Q: What does r2SCAN give for an O atom (bonded to 1 In, 1 Ga and 1 Zn; 2.92 Å from the defect) at an O vacancy (charge 0; the missing O was bonded to 1 In and 3 Zn; nearest metals In at 1.5 Å, Zn at 2.0 Å, Zn at 2.1 Å, Zn at 2.2 Å and Ga at 3.9 Å) in InGaZnO4 with an amorphous structure (remark: such values missed their lab check; a learned potential made the glass)?
A: The quadrupole coupling C_Q of ¹⁷O is 5.82 MHz and the field-gradient asymmetry η is 0.52.